1. B2 W0.5Mo0.5 [#221]: DFT (PBE) mass density 14.54 g cm⁻³, ⟨dNN⟩ 2.748 Å, a-axis length 3.173 Å, mean distance d_avg of the 12 nearest atoms from the Mo site 2.890 Å
2. CdGa2SnO6 [#164], (0001) biaxial strain, ε = +2%: r²SCAN+rVV10 calculated band gap Eg 0.00 eV
3. K6BiAs [#123]: DFT (PBEsol) volume per atom 35.3 Å^3/atom
4. AuBiP2O7 [#5]: DFT (PBEsol) mean distance d_avg of the 6 nearest atoms from the Bi site 2.366 Å